Simulation summary

DFT (PBE) predicts that the (010) surface of FeB-type HfSi (Pnma) (3.8 Å film) has a work function of 4.2 eV.